Compound & Space group & System & Functional & Result \\
\hline
Ga4AlN5 & I-4m2 & - & r²SCAN+D3(BJ)-ATM+SOC & E_form -0.88 eV/atom \\
SrAl₂ & P6/mmm, #191 & - & DFT-PBEsol & E_form -0.20 eV/atom \\
TiSn₂S₃Se₃ & R3, #146 & - & PBEsol+DMFT & calculated E_gap 0.00 eV \\
NaGeN & P6₃mc, #186 & - & v2-sregTM & calculated E_g^dir 2.159 eV \\
RbMgH₂F & P4/mmm, #123 & under uniaxial strain of +1.5% in the [110] direction & DFT (r2SCAN) & lowest optical phonon frequency at Γ (imaginary shown as negative) 153.8 cm^-1; direction-averaged optical dielectric constant 2.855; zero-frequency electronic refractive index (directional average) 1.690 \\
ordered Mg₀.₇₅Zn₀.₂₅O & Pm3̄m, #221 & under 20 GPa pressure & hybrid DFT (HSE06) & mean atomic volume 8.6 Å³/atom \\
BaSr₂CoSi₂O₈ & P3̄m1, #164 & - & rigid-ion Morse (force field) & bulk modulus B_0 88 GPa \\
Hf₂TiVN₂ & Pm, #6 & - & DFT-PBEsol & bulk modulus B_0 211 GPa \\
ordered Mg₀.₄Cd₀.₄Zn₀.₂Te & R3m, #160 & +1.12% [0001]/[11̄00] shear strain & HSE12 & calculated E_gap 2.32 eV \\
RbCa2O6At & R-3 & - & r²SCAN+D3(BJ)-ATM & CBM effective mass 0.76 m₀ \\
Cu2TiSe3 & C2/m & - & PET-OMat-S (machine-learned potential) & mean atomic volume 19.8 Å³/atom \\
ZrNbC2 & R3m & - & DFT-PBEsol & E_form -0.53 eV/atom \\